Task: estimate the HSE06 result for Cd3In2Se6 (cadmium indium selenide) [P3m1, trigonal].
Answer: calculated band gap 0.0 eV